First-principles data

Within r²SCAN, an O atom (bonded to 2 In and 1 Ga at 1.81 to 2.32 Å) in InGaZnO4 in the amorphous state (pristine structure from quench run 5) (remark: such values missed their lab check; a learned potential made the glass) is found to have a C_Q (e²qQ/h) of ¹⁷O of -4.78 MHz and a quadrupolar asymmetry parameter ηQ of 0.84.